## SbOF3 [P-1]
r2SCAN+rVV10 results
density of states effective mass of holes: 11 m_0
Nv at 300 K: 9.7e+20 per cm³
splitting of the top two valence bands: 0.01 eV

## Cu6Au5Sb [Immm]
DFT (r2SCAN) results
ωp: 5.97 eV
RMS Fermi velocity: 8.52 ×10⁵ m/s
product of resistivity and mean free path: 12.3 ×10⁻¹⁶ Ω m²
lowest Drude plasma frequency: 5.63 eV
largest intraband plasma frequency: 6.53 eV
resistivity–mean free path product along the best axis: 10.6 ×10⁻¹⁶ Ω m²

## Zr2BCl2 [R-3m]
r2SCAN+rVV10 results
ε′(633 nm): 2.7
dielectric loss factor ε″ at 633 nm wavelength: 5.1

## MgIn2F4 [I4/mmm]
DFT (r2SCAN) results
mean net atomic charge of Mg from Bader analysis: 1.79 e
mean net atomic charge of In from Bader analysis: 0.90 e
mean net atomic charge of F from Bader analysis: -0.90 e